First-principles data

amorphous In51Zn49 oxide by r²SCAN+rVV10 (remark: a learned potential made the glass) -> ε∞ 4.49, static dielectric constant 14.0
SiO2–Al2O3–HfO2 glass (45.5 mol% SiO2, 19.8 mol% Al2O3, 34.7 mol% HfO2) by r²SCAN+rVV10 (remark: a learned potential made the glass) -> ε∞ 2.95, static dielectric constant 8.86
amorphous Zn69W19Sn12 oxide by r²SCAN+rVV10 (remark: a learned potential made the glass) -> ε∞ 4.08, static dielectric constant 15.5
Ta2O5–Nb2O5–ZrO2–HfO2 glass (43.2 mol% Ta2O5, 16.8 mol% Nb2O5, 24 mol% ZrO2, 16 mol% HfO2) by r²SCAN+rVV10 (remark: a learned potential made the glass) -> ε∞ 4.50, static dielectric constant 20.7
In2O3–SiO2–MgO glass (73.9 mol% In2O3, 13.9 mol% SiO2, 12.2 mol% MgO) by r²SCAN+rVV10 (remark: a learned potential made the glass) -> ε∞ 4.16, static dielectric constant 13.6
an amorphous solid of 50.0% As, 50.0% Se by atoms by r²SCAN+rVV10 (remark: a learned potential made the glass) -> ε∞ 8.87, static dielectric constant 11.5
Y0.38Al0.34Hf0.28O0.75N0.59 glass by r²SCAN+rVV10 (remark: a learned potential made the glass) -> ε∞ 4.78, static dielectric constant 19.1
HfO2–Al2O3–ZrO2–SiO2 glass (52.6 mol% HfO2, 14.3 mol% Al2O3, 19.4 mol% ZrO2, 13.7 mol% SiO2) by r²SCAN+rVV10 (remark: a learned potential made the glass) -> ε∞ 3.87, static dielectric constant 16.2
As23Sb34Se43 glass (at.%) by r²SCAN+rVV10 (remark: a learned potential made the glass) -> ε∞ 12.8, static dielectric constant 26.7
TiO2–Nb2O5–SiO2–Al2O3 glass (49 mol% TiO2, 18.7 mol% Nb2O5, 21.9 mol% SiO2, 10.3 mol% Al2O3) by r²SCAN+rVV10 (remark: a learned potential made the glass) -> ε∞ 4.06, static dielectric constant 17.4
amorphous Si71La19Sr10 oxide by r²SCAN+rVV10 (remark: a learned potential made the glass) -> ε∞ 2.66, static dielectric constant 7.97
In2O3–SnO2–SiO2 glass (37 mol% In2O3, 54.8 mol% SnO2, 8.2 mol% SiO2) by r²SCAN+rVV10 (remark: a learned potential made the glass) -> ε∞ 4.26, static dielectric constant 15.8
SiO0.46N1.03 glass by r²SCAN+rVV10 (remark: a learned potential made the glass) -> ε∞ 3.43, static dielectric constant 6.78
Al2O3–P2O5–SiO2–B2O3 glass (61.3 mol% Al2O3, 12.6 mol% P2O5, 19.8 mol% SiO2, 6.3 mol% B2O3) by r²SCAN+rVV10 (remark: a learned potential made the glass) -> ε∞ 2.54, static dielectric constant 6.48
In20Ge14Se50S16 glass (at.%) by r²SCAN+rVV10 (remark: a learned potential made the glass) -> ε∞ 6.98, static dielectric constant 13.5
amorphous Ta84Al16 oxide by r²SCAN+rVV10 (remark: a learned potential made the glass) -> ε∞ 3.96, static dielectric constant 16.9